When manganese cobalt phosphide (Mn2Co12P7) (space group P21/m) is calculated with DFT (r2SCAN), the ρ_calc is 7.41 g cm⁻³, the decomposition energy (negative if stable) is -1 meV per atom, the atomization energy per atom is 4.65 eV per atom and the DOS at EF is 0.21 per eV per atom.
We ran DFT (r2SCAN) on rhenium manganese boride (ReMnB4) (space group P-6m2) and found that its ρ_calc is 9.30 g cm⁻³, its decomposition energy (negative if stable) is 64 meV per atom, its atomization energy per atom is 6.26 eV per atom and its DOS at EF is 0.22 per eV per atom.
We ran r²SCAN+rVV10 on Mn2CrSbS6 (space group I212121) and found that its ρ_calc is 3.93 g cm⁻³, its decomposition energy (negative if stable) is 95 meV per atom, its atomization energy per atom is 3.92 eV per atom and its DOS at EF is 0.08 per eV per atom.
We ran r²SCAN+U+rVV10 on bismuth manganese fluoride (BiMnF6) (space group P-1) and found that its ρ_calc is 6.08 g cm⁻³ and its decomposition energy (negative if stable) is 13 meV per atom.
When Mo2SiO5 (space group I41/amd) is calculated with DFT (r2SCAN), the ρ_calc is 5.04 g cm⁻³, the decomposition energy (negative if stable) is 118 meV per atom and the atomization energy per atom is 5.97 eV per atom.
When potassium titanium telluride (KTiTe2) (space group R-3m) is calculated with DFT (r2SCAN), the ρ_calc is 4.68 g cm⁻³, the decomposition energy (negative if stable) is 24 meV per atom, the atomization energy per atom is 3.55 eV per atom and the DOS at EF is 0.40 per eV per atom.
We ran r²SCAN+rVV10 on bismuth selenide (Bi4Se5) (space group P21/m) and found that its ρ_calc is 7.67 g cm⁻³, its decomposition energy (negative if stable) is 5 meV per atom, its atomization energy per atom is 3.03 eV per atom and its DOS at EF is 0.00 per eV per atom.
When barium gold niobium sulfide (BaAu2NbS4) (space group Cm) is calculated with DFT (r2SCAN), the ρ_calc is 6.42 g cm⁻³, the decomposition energy (negative if stable) is 41 meV per atom, the atomization energy per atom is 4.50 eV per atom and the DOS at EF is 0.13 per eV per atom.
When RuWO4N (space group C2/c) is calculated with r²SCAN+rVV10, the ρ_calc is 7.87 g cm⁻³, the decomposition energy (negative if stable) is 59 meV per atom and the atomization energy per atom is 6.01 eV per atom.
When KFeSiO4 (space group P21/c) is calculated with r²SCAN+U, the ρ_calc is 2.94 g cm⁻³.
We ran DFT (r2SCAN) on K2Na2Nb2VMoO12 (space group P4mm) (non-spin-polarized) and found that its ρ_calc is 4.30 g cm⁻³, its atomization energy per atom is 5.56 eV per atom and its DOS at EF is 0.111 per eV per atom.
We ran r²SCAN+rVV10 on SnBi (space group Fm-3m) and found that its ρ_calc is 8.81 g cm⁻³, its atomization energy per atom is 2.94 eV per atom and its DOS at EF is 0.447 per eV per atom.
We ran DFT (r2SCAN) on La2MgGeO6 (space group P-1) and found that its ρ_calc is 6.60 g cm⁻³, its decomposition energy (negative if stable) is 46 meV per atom and its atomization energy per atom is 6.11 eV per atom.
We ran DFT (r2SCAN) on strontium magnesium indium nitride (Sr2MgIn2N4) (space group C2/m) and found that its ρ_calc is 5.48 g cm⁻³ and its decomposition energy (negative if stable) is 45 meV per atom.
We ran DFT (r2SCAN) on aluminum carbide (Al2C) (space group P63/mmc) (non-spin-polarized) and found that its ρ_calc is 2.78 g cm⁻³ and its atomization energy per atom is 5.00 eV per atom.
Measurements on Ni2P2O7 (β, C2/m) find a density of 4.1698 g/cm³ (single crystal, 853 K, X-ray density, high-temperature Weissenberg X-ray). We ran r²SCAN+U on Ni2P2O7 (space group C2/c) and found that its ρ_calc is 4.04 g cm⁻³.